| formula | space group | functional | volume [Å³ per atom] |
|---|---|---|---|
| LaTi2BiO6 | R32 | SevenNet-l3i5 (machine-learned potential) | 12.4 |